DFT results

Sn$_7$Si$_5$ (P3m1, #156) (under an applied pressure of 1 GPa) was studied in PBEsol, where its relative volume change equals -1.758 %.
Within PBE, β-tellurium trioxide (under an applied pressure of 10 GPa) is found to have a relative volume change of -8.933 %.
Within PBE+D3(BJ), Zr$_2$WMoS$_8$ (P3m1, #156) (under an applied pressure of 1 GPa) is found to have a relative volume change of -2.120 %.
GaAlO$_3$ (R3c, #161) (under an applied pressure of 2.5 GPa) was studied in PBEsol, where its relative volume change equals -1.062 %.
berlinite (AlPO4) (P3121) (at 5 GPa) was studied in PBEsol, where its relative volume change equals -11.98 %.
CdSnO$_2$ (P4/nmm, #129) (under an applied pressure of 0.5 GPa) was studied in r²SCAN+D3(BJ), where its relative volume change equals -1.236 %.
WMoO6 (P4/mmm) (at 8 GPa) was studied in PBEsol, where its relative volume change equals -3.119 %.
HgCuAs (P4/nmm) (at 6 GPa) was studied in PBE, where its relative volume change equals -6.962 %.
Within PBE, Hf$_3$Zr$_3$Al$_6$C$_{10}$ (P3m1, #156) (under an applied pressure of 10 GPa) is found to have a relative volume change of -4.473 %.
Within PBEsol, GdBi$_2$O$_4$I (P4/mmm, #123) (under an applied pressure of 4 GPa) is found to have a relative volume change of -5.223 %.
ordered Si$_{1.5}$Sn$_{0.5}$C (P3m1, #156) (under an applied pressure of 2 GPa) was studied in rev-vdW-DF2, where its relative volume change equals -3.347 %.
Within PBEsol, TaVSe$_5$ (I4mm, #107) (under an applied pressure of 1 GPa) is found to have a relative volume change of -2.156 %.
Within PBE, TiNb (R$\bar{3}$m, #166) (under an applied pressure of 2.5 GPa) is found to have a relative volume change of -1.761 %.
RbLiMgF4 (P4/mmm) (at 8 GPa) was studied in PBEsol, where its relative volume change equals -13.93 %.
Within PBE, TiWCN (P3, #143) (under an applied pressure of 5 GPa) is found to have a relative volume change of -1.885 %.
Within rVV10, gallium(III) nitride (GaN) (P6$_3$/mmc, #194) (under an applied pressure of 4.5 GPa) is found to have a relative volume change of -11.03 %.
GaBNAs (P3m1, #156) (under an applied pressure of 1 GPa) was studied in rev-vdW-DF2, where its relative volume change equals -2.412 %.
Ba$_2$BiTaO$_6$ (P4/mmm, #123) (under an applied pressure of 4 GPa) was studied in PBE, where its relative volume change equals -3.072 %.
CdC6 (P6/mmm) (at 4.5 GPa) was studied in PBE, where its relative volume change equals -28.15 %.
NaBrF (I4/mmm, #139) (under an applied pressure of 4.5 GPa) was studied in LDA, where its relative volume change equals -9.196 %.
Within PBE, In$_2$GaAl$_3$N$_6$ (P3m1, #156) (under an applied pressure of 10 GPa) is found to have a relative volume change of -5.440 %.
Within PBE, Na2S (P63/mmc) (at 4 GPa) is found to have a relative volume change of -11.15 %.
ScCu$_2$ (I4/mmm, #139) (under an applied pressure of 2.5 GPa) was studied in PBEsol, where its relative volume change equals -2.081 %.
copper peroxide (CuO$_2$) (Cmcm, #63) (under an applied pressure of 20 GPa) was studied in r²SCAN+D3(BJ), where its relative volume change equals -9.933 %.
Within r2SCAN, MgPbF6 (P4/mmm) (at 4.5 GPa) is found to have a relative volume change of -5.848 %.
Within PBEsol, ZrTiN2 (P4/mmm) (at 6 GPa) is found to have a relative volume change of -2.058 %.
Within PBE, VNb$_3$N$_4$ (R$\bar{3}$m, #166) (under an applied pressure of 4 GPa) is found to have a relative volume change of -1.266 %.
ScIn$_2$AlO$_6$ (R3, #146) (under an applied pressure of 15 GPa) was studied in PBEsol, where its relative volume change equals -6.880 %.
Within PBEsol, rhombohedral MgZnSnGeO6 (R3) (at a pressure of 4 GPa) is found to have a relative volume change of -2.357 %.
ordered Cd$_{0.5}$Hg$_{0.5}$Te (P3m1, #156) (under an applied pressure of 4 GPa) was studied in LDA, where its relative volume change equals -7.005 %.
VFeNiSi (I$\bar{4}$m2, #119) (under an applied pressure of 12 GPa) was studied in PBE, where its relative volume change equals -5.006 %.
C14 ZrOs$_2$ (under an applied pressure of 1.5 GPa) was studied in r2SCAN, where its relative volume change equals -0.523 %.